Computed values

rev-vdW-DF2 gives the band of the bend of CH bonded to two C and Hf (mixed with the bend of OH bonded to Si; the 5th highest in wavenumber of 6 such; 3 modes per cell) at the reacting site after the step O-Hf(C5H5)(NMe2)2* → O-HfH(C5H5)(NMe2)* + MeN=CH2 (earlier: HfCp(NMe2)3 binds at O-H and loses NMe2 as HNMe2) on α-cristobalite SiO2(101) with 4.9 single silanols per nm² (1.6 nm² cell) (remark: not checked against measurements; the product may have lower forms) an out-of-plane IR intensity per cell of 80 km/mol.
rev-vdW-DF2 gives the band of the Ge-P stretch of PH2 bonded to Ge (one mode per cell) at the reacting site after the step PH3(g) → PH2* + H* (at the two atoms of one dimer (bare Ge and bare Ge)) on silicon (001) (clean, 2x1 reconstruction) (cell area 2.4 nm²) (remark: not checked against measurements; the product may have lower forms) an out-of-plane IR intensity per cell of 0.8 km/mol.
PBEsol predicts that the band of the Mo-C stretch of C bonded to Mo and O (the higher in wavenumber of 2 such; one mode per cell) at the reacting site after the step Mo(CO)6 → Mo(CO)5* + CO on NH2/NH-terminated β-Si3N4(0001) (6.0 NH2 nm⁻², 6.0 NH nm⁻²) (cell area 1.5 nm²) (remark: not checked against measurements; the product may have lower forms) has an out-of-plane IR intensity per cell of 0.1 km/mol.
rev-vdW-DF2 predicts that the band of the antisymmetric deformation of SiH3 bonded to Ge (2 modes per cell) at the reacting site before the step SiH3* → SiH* + H2(g) (at two bonded surface atoms (Ge-SiH3 and Ge-H)) on otherwise H-terminated Ge(110) (cell area 1.4 nm²) (remark: not checked against measurements) has an out-of-plane IR intensity per cell of 3.7 km/mol.
rev-vdW-DF2 predicts that the band of the torsion of OH bonded to Hf (mixed with the bend of OH bonded to Hf; 2 modes per cell) at the reacting site after the step Mo(CO)6 → Mo(CO)5* + CO on hydroxylated m-HfO2(-111) with 2.3 terminal and 2.3 bridging OH groups per nm² (cell area 1.3 nm²) (remark: not checked against measurements; the product may have lower forms; less sure, as it couples to atoms that were held) has an out-of-plane IR intensity per cell of 47 km/mol.
rev-vdW-DF2 gives the band of the antisymmetric Si-Cl stretch of Cl bonded to Si (one mode per cell) at the reacting site after the step SiH2Cl2(g) → SiHCl2* + H* (at the two atoms of one dimer (bare Si and bare Si)) on clean Si0.5Ge0.5(001)-2×1 (cell area 2.5 nm²) (remark: not checked against measurements; the product may have lower forms) an out-of-plane IR intensity per cell of 3.9 km/mol.